HSE run on orthorhombic dibarium silicide(001) surface in Pnma, 19.9 Å film finished: EA = 1.76 eV
HSE03 run on orthorhombic SrCa₂Te₃(010) surface in Immm, 6.4 Å film finished: EA = 2.49 eV
GGA-PBEsol run on orthorhombic silver copper sulfide(100) surface in Pnma, 7.9 Å film finished: EA = 3.50 eV
r2SCAN+rVV10 run on tetragonal YSc₂N₃(100) surface in P4/nmm, 9.8 Å film finished: EA = 2.42 eV
r²SCAN run on tetragonal TlAlPo₂(101) surface in I4/mcm, 10.7 Å film finished: EA = 3.62 eV
HISS+SOC run on Hf2S3Se in Pm, sheet, 1 layer finished: EA = 4.93 eV
WC run on monoclinic ordered In₀.₅Al₀.₅S(100) surface in C2, 20.0 Å film finished: EA = 3.45 eV
PBEsol+U run on LiInI₄O₁₂, 2D sheet finished: EA = 3.77 eV
r²SCAN run on KCaClBr2 in Cmcm, (100) surface, 8.4 Å film finished: EA = 1.94 eV
GGA-PBEsol run on CaMgS2, (001) film, about 8 Å thick (on the ordered crystal's own axes), with Mn for the outermost Mg finished: EA = 3.24 eV
r²SCAN run on BeP2 in C2/c, (001) surface, 7.5 Å film finished: EA = 3.73 eV
HSE run on hexagonal indium(I) selenide(0001) surface in P6₃/mmc, 5.6 Å film (remark: doubtful: this k-mesh is coarse for a metal) finished: EA = 3.36 eV
HISS run on monoclinic AgZnGaS₃(010) surface in Cm, 7.6 Å film finished: EA = 3.45 eV
HSE run on chalcopyrite In₀.₅Ga₀.₅Sb(110) surface, 6.7 Å film finished: EA = 4.30 eV
r2SCAN+D3(BJ) run on monoclinic Al₂Se₅ in C2/m, 2D sheet, 4 layers finished: EA = 3.92 eV
r²SCAN run on TlCO₂H, (001) thin film, about 9 Å thick finished: EA = 3.11 eV
r²SCAN run on monoclinic VNbO₄(001) surface in P2/c, 10.0 Å film finished: EA = 4.58 eV
HSE06+D3(BJ) run on orthorhombic plutonium triiodide in Cmcm, 2D sheet, 2 layers (remark: doubtful) finished: EA = 4.45 eV
HSEsol+SOC run on trigonal RbMgIrCl₆(112̄0) surface in P312, 9.4 Å film finished: EA = 4.71 eV
GGA-PBEsol run on Zn6S5Se in P31m, (10-10) surface, 17.2 Å film finished: EA = 3.71 eV
HSE run on Sr2V2O7 in C2/m, (110) surface, 11.8 Å film finished: EA = 1.99 eV
TASK run on BaMgAsF in P4/nmm, (100) surface, 13.1 Å film finished: EA = 0.89 eV
GGA-PBEsol run on RbH2OF in Pnma, (010) surface, 8.3 Å film finished: EA = 1.20 eV
v2-sregTM run on TlSe-type In₀.₅Ga₀.₅Se(100) surface in I4/mcm, 4.0 Å film finished: EA = 5.29 eV